We ran optB86b-vdW on an antiparallel bilayer of GaSe-type AlSe on GaSe sliding from AbbA BaaB to AbbA CbbC stacking (site letters run upward, cations lowercase and anions uppercase, layers constrained to equal in-plane lattice constants) (remark: not checked against measurements; sensitive to the choice of valence shells) and found that its interlayer binding energy (in AbbA CbbC stacking) is 18.70 meV/Å², its sliding energy barrier out of the AbbA CbbC stacking is 13.97 meV per unit cell, its sliding barrier per area (out of AbbA CbbC stacking) is 1.140 meV/Å², its energy barrier to sliding out of AbbA BaaB stacking is 12.98 meV per unit cell and its peak interlayer shear stress (out of AbbA CbbC stacking) is 269 MPa.
When a bilayer of GaSe-type Ga2SeTe (Te-Ga-Ga-Se from the bottom) on SnSe2 sliding from AbC AccA to AbC BaaB stacking (site letters run upward, cations lowercase and anions uppercase, layers constrained to equal in-plane lattice constants) is calculated with DFT (LDA) (remark: not checked against measurements; rough, as the gap is nearly or fully closed; the LDA lacks long-range dispersion), the interlayer binding energy (in AbC AccA stacking) is 12.92 meV/Å².
When a 5-layer stack of BN in Ab Ba Ac Ba Ab stacking (stacking order: bottom → top, anions: uppercase) is calculated with rev-vdW-DF2 (remark: not checked against measurements; this method probably binds layers somewhat too strongly), the interlayer adhesion energy per interface is 21.26 meV/Å².
We ran rev-vdW-DF2 on 5L WS2 (AbA/BcB/CbC/BcB/CbC) (stacking order: bottom → top, anions: uppercase) (remark: not checked against measurements; this method probably binds layers somewhat too strongly) and found that its interlayer adhesion energy per interface is 22.79 meV/Å².
When single-layer HfSe2 stacked on polar single-layer Al2Se3 with the α-In2Se3 structure (1×1/1×1 stacking, polar layer strained to match, polarization pointing toward HfSe2 on its tetrahedral side) is calculated with r²SCAN+rVV10 (remark: not checked against measurements; rough, as the gap is nearly or fully closed), the energy per unit area required to separate the layers is 16.27 meV/Å², the vdW gap d_vdW (atomic plane to atomic plane) is 3.220 Å, the vacuum-to-vacuum electrostatic potential step (top minus bottom) is 1.849 V and the areal density of electrons transferred from the polar layer to HfSe2 is 2.56 ×10¹² cm⁻².
When SnSSe on SnSe2 with the S plane at the interface (S-Sn-Se upward), sliding from AbC AbC to AbC BcA stacking (site letters run upward, cations lowercase and anions uppercase, layers constrained to equal in-plane lattice constants) is calculated with DFT (LDA) (remark: not checked against measurements; the LDA lacks long-range dispersion), the Eb (AbC AbC) is 13.10 meV/Å².
We ran optB86b-vdW on a stack of α-In2Se3-type Ga2Se3 (fourfold side up), α-In2Se3-type Ga2Se3 (fourfold side up) and α-In2Se3-type Ga2Se3 (fourfold side down) (bottom to top) in AcBbA BaCcB CaAbC stacking (stacking order: bottom → top, anions: uppercase) (remark: not checked against measurements; rough, as the gap is nearly or fully closed; sensitive to the choice of valence shells) and found that its interlayer adhesion energy per interface is 19.26 meV/Å².
We ran rev-vdW-DF2 on a bilayer of GaSe-type GaInSe2 (Se-Ga-In-Se from the bottom) sliding from AbbA BccB to AbbA CaaC stacking (stacking order: bottom → top, anions: uppercase) (remark: not checked against measurements; sensitive to the choice of valence shells) and found that its interlayer binding energy (in AbbA BccB stacking) is 15.93 meV/Å², its sliding barrier (out of AbbA BccB stacking) is 18.95 meV per unit cell, its sliding barrier per area (out of AbbA BccB stacking) is 1.436 meV/Å², its sliding barrier (out of AbbA CaaC stacking) is 14.54 meV per unit cell and its peak interlayer shear stress (out of AbbA BccB stacking) is 312 MPa.
We ran optB86b-vdW on 6-layer WSe2 in AbA BcB CaC BcB CaC BcB stacking (stacking order: bottom → top, anions: uppercase) (remark: not checked against measurements; sensitive to the choice of valence shells) and found that its interlayer adhesion energy per interface is 24.85 meV/Å².
When 6-layer MoS2 in AbA BcB CaC BcB CaC BcB stacking (stacking order: bottom → top, anions: uppercase) is calculated with r²SCAN+rVV10 (remark: not checked against measurements), the interlayer adhesion energy per interface is 22.18 meV/Å².
We ran optB86b-vdW on an InSe multilayer of 4 layers with stacking sequence AbbA, CaaC, AbbA, BaaB (stacking order: bottom → top, anions: uppercase) (remark: not checked against measurements; sensitive to the choice of valence shells) and found that its interlayer adhesion energy per interface is 18.72 meV/Å².
When a bilayer of HfSSe (S-Hf-Se from the bottom) on SnS2 sliding from AbC AbC to AbC BcA stacking (sites lettered from the bottom, anions in capitals, strained to a common lattice) is calculated with DFT (LDA) (remark: not checked against measurements; the LDA lacks long-range dispersion), the Eb (AbC AbC) is 11.47 meV/Å².
We ran rev-vdW-DF2 on a bilayer of GaSe-type GaInTe2 (Te-In-Ga-Te from the bottom) on GaSe-type GaInTe2 (Te-Ga-In-Te from the bottom) sliding from AbbA BaaB to AbbA CbbC stacking (stacking order: bottom → top, anions: uppercase) (remark: not checked against measurements; sensitive to the choice of valence shells) and found that its interlayer binding energy (in AbbA CbbC stacking) is 15.99 meV/Å², its sliding energy barrier out of the AbbA CbbC stacking is 22.58 meV per unit cell, its sliding barrier per area (out of AbbA CbbC stacking) is 1.475 meV/Å², its energy barrier to sliding out of AbbA BaaB stacking is 19.76 meV per unit cell and its peak interlayer shear stress (out of AbbA CbbC stacking) is 316 MPa.
When a bilayer of GaSe-type Ga2SSe (S-Ga-Ga-Se from the bottom) on GaS sliding from AbbA BaaB to AbbA CbbC stacking (site letters run upward, cations lowercase and anions uppercase, layers constrained to equal in-plane lattice constants) is calculated with DFT (LDA) (remark: not checked against measurements; the LDA lacks long-range dispersion), the interlayer binding energy (in AbbA BaaB stacking) is 8.49 meV/Å².
We ran r²SCAN+rVV10 on a bilayer of ZrSSe (S-Zr-Se from the bottom) on ZrSe2 sliding from AbC AcB to AbC BaC stacking (sites lettered from the bottom, anions in capitals, strained to a common lattice) (remark: not checked against measurements) and found that its interlayer binding energy per area in AbC BaC stacking is 16.14 meV/Å², its barrier height for sliding out of AbC BaC stacking is 12.59 meV per unit cell, its area-normalised sliding barrier from the AbC BaC stacking is 1.028 meV/Å², its barrier height for sliding out of AbC AcB stacking is 12.41 meV per unit cell and its maximum lateral shear stress between the layers, starting from AbC BaC stacking is 235 MPa.
When a bilayer of SnSSe (S-Sn-Se from the bottom) on GaSe sliding from AbbA BcA to AbbA CaB stacking (site letters run upward, cations lowercase and anions uppercase, layers constrained to equal in-plane lattice constants) is calculated with optB86b-vdW (remark: not checked against measurements; sensitive to the choice of valence shells), the interlayer binding energy (in AbbA BcA stacking) is 19.66 meV/Å², the sliding barrier out of AbbA BcA stacking is 21.95 meV per unit cell, the sliding barrier per area (out of AbbA BcA stacking) is 1.791 meV/Å², the Eb for sliding from AbbA CaB stacking is 12.79 meV per unit cell and the peak interlayer shear stress (out of AbbA BcA stacking) is 376 MPa.
We ran rev-vdW-DF2 on a bilayer of H-MoSTe (S-Mo-Te from the bottom) sliding from AbA BcB to AbA CaC stacking (sites lettered from the bottom, anions in capitals) (remark: not checked against measurements; rough, as the gap is nearly or fully closed; sensitive to the choice of valence shells) and found that its interlayer binding energy (in AbA BcB stacking) is 24.95 meV/Å², its energy barrier to interlayer sliding away from AbA BcB stacking order is 28.95 meV per unit cell, its sliding barrier per area (out of AbA BcB stacking) is 2.993 meV/Å², its energy barrier for sliding out of AbA CaC stacking is 10.05 meV per unit cell and its peak interlayer shear stress (out of AbA BcB stacking) is 703 MPa.
When a bilayer of α-In2Se3-type Al2Se3 (fourfold side down) on α-In2Se3-type Al2Se3 (fourfold side up) sliding from AcBbA BaAcB to AcBbA CbBaC stacking (sites lettered from the bottom, anions in capitals) is calculated with DFT (LDA) (remark: not checked against measurements; the LDA lacks long-range dispersion), the interlayer binding energy (in AcBbA CbBaC stacking) is 8.27 meV/Å².
We ran optB86b-vdW on a 5-layer-thick MoSe2 film stacked AbA-BcB-AbA-CaC-AbA (stacking order: bottom → top, anions: uppercase) (remark: not checked against measurements; sensitive to the choice of valence shells) and found that its interlayer adhesion energy per interface is 24.97 meV/Å².
When a bilayer of MoSiGeN4 (N-Ge-N-Mo-N-Si-N from the bottom) on MoSiGeN4 (N-Si-N-Mo-N-Ge-N from the bottom) sliding from AbBcBbA BcCaCcB to AbBcBbA CaAbAaC stacking (sites lettered from the bottom, anions in capitals) is calculated with optB86b-vdW (remark: not checked against measurements; this method probably binds layers somewhat too strongly), the energy per unit area required to separate the layers is 25.51 meV/Å², the energy barrier for interlayer sliding is 12.75 meV per unit cell and the energy barrier per unit area for interlayer sliding is 1.688 meV/Å².
We ran rev-vdW-DF2 on a heterostructure of monolayer PtSe2 on polar monolayer CuInP2Se6 (√3×√3 supercell stacked on 1×1 with a 30° rotation, lattice mismatch taken up by the polar layer, whose dipole points away from the PtSe2 on its side without Cu) (remark: not checked against measurements; sensitive to the choice of valence shells) and found that its energy per unit area required to separate the layers is 19.61 meV/Å² and its vdW gap d_vdW (atomic plane to atomic plane) is 2.960 Å.
When a parallel bilayer of Bi2Se3 sliding from AbCaB CaBcA to AbCaB AbCaB stacking (stacking order: bottom → top, anions: uppercase) is calculated with optB86b-vdW (remark: not checked against measurements; sensitive to the choice of valence shells), the interlayer binding energy (in AbCaB CaBcA stacking) is 22.66 meV/Å², the sliding barrier (out of AbCaB CaBcA stacking) is 49.16 meV per unit cell, the sliding barrier per area (out of AbCaB CaBcA stacking) is 3.326 meV/Å², the sliding barrier (out of AbCaB AbCaB stacking) is 11.02 meV per unit cell and the peak interlayer shear stress (out of AbCaB CaBcA stacking) is 635 MPa.
We ran rev-vdW-DF2 on a bilayer of GaSe-type GaInS2 (S-Ga-In-S from the bottom) on GaSe-type GaInS2 (S-In-Ga-S from the bottom) sliding from AbbA BccB to AbbA CaaC stacking (sites lettered from the bottom, anions in capitals) (remark: not checked against measurements; this method probably binds layers somewhat too strongly) and found that its energy per unit area required to separate the layers is 15.67 meV/Å², its energy barrier for interlayer sliding is 17.10 meV per unit cell and its energy barrier per unit area for interlayer sliding is 1.416 meV/Å².
When single-layer PtS2 stacked on polar single-layer Al2Te3 with the α-In2Se3 structure (PtS2 (2×2) rotated 30° on the six-coordinate face of the polar monolayer (√3×√3), the latter strained to match and polarized away from the interface) is calculated with rev-vdW-DF2 (remark: not checked against measurements; sensitive to the choice of valence shells), the energy per unit area required to separate the layers is 15.01 meV/Å² and the vdW gap d_vdW (atomic plane to atomic plane) is 3.420 Å.
We ran optB86b-vdW on a heterostructure of monolayer SnS2 on polar monolayer CuGaP2Se6 (√3×√3 supercell stacked on 1×1 with a 30° rotation, lattice mismatch taken up by the polar layer, whose dipole points away from the SnS2 on its side without Cu) (remark: not checked against measurements; sensitive to the choice of valence shells) and found that its energy per unit area required to separate the layers is 20.57 meV/Å² and its vdW gap d_vdW (atomic plane to atomic plane) is 3.060 Å.
When a bilayer of BiTeCl (Cl-Bi-Te from the bottom) on BiTeCl (Te-Bi-Cl from the bottom) sliding from AbC AcB to AbC BaC stacking (sites lettered from the bottom, anions in capitals) is calculated with DFT (LDA) (remark: not checked against measurements; the LDA lacks long-range dispersion), the energy per unit area required to separate the layers is 8.01 meV/Å².
We ran optB86b-vdW on a bilayer of ZrSSe (S-Zr-Se from the bottom) on ZrSSe (Se-Zr-S from the bottom) sliding from AcB CbA to AcB AcB stacking (stacking order: bottom → top, anions: uppercase) (remark: not checked against measurements; sensitive to the choice of valence shells) and found that its interlayer binding energy (in AcB AcB stacking) is 21.78 meV/Å², its sliding barrier (out of AcB AcB stacking) is 29.60 meV per unit cell, its sliding barrier per area (out of AcB AcB stacking) is 2.486 meV/Å², its sliding barrier (out of AcB CbA stacking) is 2.68 meV per unit cell and its peak interlayer shear stress (out of AcB AcB stacking) is 445 MPa.
We ran DFT (LDA) on a bilayer of GaSe-type GaInS2 (S-Ga-In-S from the bottom) on HfSe2 sliding from AbC AbbA to AbC BccB stacking (sites lettered from the bottom, anions in capitals, strained to a common lattice) (remark: not checked against measurements; the LDA lacks long-range dispersion) and found that its interlayer binding energy (in AbC AbbA stacking) is 11.68 meV/Å².
We ran DFT (LDA) on a 0°-aligned CdCl2-on-ZrSe2 heterobilayer shifting laterally from AbC AbC to AbC BcA registry (site letters run upward, cations lowercase and anions uppercase, layers constrained to equal in-plane lattice constants) (remark: not checked against measurements; the LDA lacks long-range dispersion) and found that its Eb (AbC AbC) is 9.20 meV/Å².
When a 3-layer stack of H-MoTe2 in AbA CaC AcA stacking (stacking order: bottom → top, anions: uppercase) is calculated with optB86b-vdW (remark: not checked against measurements; sensitive to the choice of valence shells), the interlayer adhesion energy per interface is 25.45 meV/Å².
When a bilayer of GaSe-type In2SSe (S-In-In-Se from the bottom) sliding from AbbA BccB to AbbA CaaC stacking (stacking order: bottom → top, anions: uppercase) is calculated with rev-vdW-DF2 (remark: not checked against measurements; sensitive to the choice of valence shells), the interlayer binding energy (in AbbA BccB stacking) is 15.92 meV/Å², the sliding barrier (out of AbbA BccB stacking) is 20.86 meV per unit cell, the sliding barrier per area (out of AbbA BccB stacking) is 1.538 meV/Å², the sliding barrier (out of AbbA CaaC stacking) is 17.90 meV per unit cell and the peak interlayer shear stress (out of AbbA BccB stacking) is 335 MPa.
When a parallel bilayer of GaSe-type AlSe on HfSe2 sliding from AbC AbbA to AbC BccB stacking (site letters run upward, cations lowercase and anions uppercase, layers constrained to equal in-plane lattice constants) is calculated with DFT (LDA) (remark: not checked against measurements; the LDA lacks long-range dispersion), the interlayer binding energy (in AbC AbbA stacking) is 11.14 meV/Å².